compound & system & method & remark & result \\
\hline
Ti(cyclo[CCHCHCHCH]) adsorbed on Si/Ti-terminated C54-TiSi2(131) (axes a < b < c) & - & rev-vdW-DF2 & - & shortest bond from adsorbate Ti to surface Si 2.40 Å; shortest bond from adsorbate Ti to surface Ti 2.79 Å; shortest bond from adsorbate C to surface Si 1.91 Å; shortest bond from adsorbate C to surface Ti 2.39 Å; longest Ti-C bond length within the adsorbate 2.42 Å; longest C-C bond length within the adsorbate 1.45 Å \\
TiI(ads) on TiSi(210) (Si-term., b < c < a) & - & rev-vdW-DF2 & - & shortest bond from adsorbate Ti to surface Si 2.46 Å; shortest bond from adsorbate Ti to surface Ti 2.74 Å; shortest bond from adsorbate I to surface Ti 2.94 Å; Ti-I bond length within the adsorbate 2.72 Å \\
TiBr4 adsorbed on bare Si(100), with buckled dimers (p(2×2)) & coverage 0.85 per nm², intact & r²SCAN+rVV10 & partly dissociated, with a bond stretched by over 18%; the gap nearly closes, so it's sensitive to the cell and method; at best metastable, as a reacted form is lower in r2SCAN+rVV10 & shortest bond from adsorbate Ti to surface Si 2.59 Å; shortest bond from adsorbate Br to surface Si 2.34 Å; largest change in Br-Ti bond length on adsorption 0.474 Å \\